{"formula": "aluminium nitride", "case": "defect pair of an Al monovacancy and Ge incorporated on the Al sublattice (V_Al–Ge_Al), charge 0, spin 1, about C1 symmetry, nucleus: Al with 4 N at 1.87 to 1.89 Å, 1.87 Å from the atom with the most spin, the higher in isotropic coupling's size of 2 such", "xc": "DFT-HSE06", "remark": "the isotropic part lacks core polarization", "isotropic component of the aluminum-27 hyperfine interaction [MHz]": -14.5, "axial part b of the aluminum-27 hyperfine interaction (A∥ = A_iso + 2b) [MHz]": 0.56}